Simulation summary

HfTi3Si2C6 (P3m1) by PBEsol (remark: doubtful) → orientationally averaged electronic relative permittivity εr,∞ 17.05, static refractive index n(0) averaged over directions 4.130
orthorhombic CoSiSO2 (Pmc21, no. 26), under an applied pressure of 4 GPa by HISS → calculated bandgap 3.72 eV
Zr6CO5 (P4/mmm) by PBEsol → lowest zone-centre optic mode frequency (negative when imaginary) 56.23 cm⁻¹, phonon-induced electrical resistivity parallel to the basal plane at 300 K 26.04 uOhm cm, phonon-limited electrical resistivity ρc at 300 K 745.3 uOhm cm, electron-phonon coupling constant λ 0.747, electron mean free path λ (300 K) 3.945 nm
tetragonal La4Ag3Zn (P4/mmm, no. 123), under an applied pressure of 8 GPa by r2SCAN+SOC → calculated bandgap 0.00 eV
trigonal HfMoPtS6 (P3m1, no. 156) by r2SCAN+rVV10 → crystallographic density Dx 6.186 g/cm3, mean distance to the closest neighbouring atom 2.449 Å, cell length a 3.484 Å, unit cell dimension c 16.91 Å, avg. NN distance at the Mo site (6 neighbors) 2.462 Å
trigonal Co2GaGe2 (P-3m1, no. 164) by r²SCAN → ρ × λ parallel to the c axis 28.31 10⁻¹⁶ Ω m²
tetragonal V2NiSi2 (P4/mbm, no. 127) by r²SCAN → V/N 12.4 Å^3/atom
orthorhombic ZrAu2Al (Immm, no. 71) by PBEsol → V/N 17.7 Å^3/atom
orthorhombic RbKPdCl4 (Pmmm, no. 47) by AM05 → θD from the mean sound velocity 176.9 K
orthorhombic Al4InP3Se3 (Pmm2, no. 25) by r²SCAN → orientationally averaged effective hole mass (harmonic average) 0.930 mₑ
monoclinic Cs2HgBr3Cl (Cm, no. 8) by HSE06 → lowest zone-centre optic mode frequency (negative when imaginary) -35.23 cm⁻¹
trigonal Ba2SeH2 (P-3m1, no. 164) by PBEsol → V/N 26.2 Å^3/atom
hexagonal Ti4GaSn (P-6m2, no. 187) by LAK (remark: doubtful: it includes the strain energy of another functional's geometry) → formation energy per atom -0.31 eV per atom
tetragonal CsKLi2Te2 (P4mm, no. 99) by TASK → orientationally averaged effective hole mass (harmonic average) 0.935 mₑ
tetragonal La2YSn (P4/mmm, no. 123) by PBEsol → θD from the mean sound velocity 225.4 K
Mn2FeAl (P4/mmm) by HSE06 (remark: doubtful: it relaxed to a cell whose proportions differ from the given one's by over 8%) → V/N 15.0 Å^3/atom